crystal	system	theory	remark	result
Y on Nb's site in amorphous Ni60Nb40	mean over sites	RPBE on r2SCAN geometries	not checked against measurements; a learned potential made the glass; only 2 sites gave a value	substitution energy (against bulk Y and bulk Nb) 0.25 eV
hydroxylated (1̄11) face of monoclinic-phase HfO₂ bearing 2.3 terminal and 2.3 bridging OH groups per square nanometer	Ta atom (bonded to 5 F, and to 2 O of the surface) of intact adsorbed TaF5, coverage 0.76 × 10¹⁴ cm⁻²	PBEsol ΔSCF on r2SCAN+rVV10 geometries	its lab check passed, but had no case like this; partly dissociated, with a bond stretched by over 18%; its calibration, in a metal, may not carry over; a bond of the surface opens; less sure for a transition metal in a compound	core-level Ta 4f7/2 binding energy (from the vacuum level of the adsorbate-free surface, calibrated to one measured line) 32.15 eV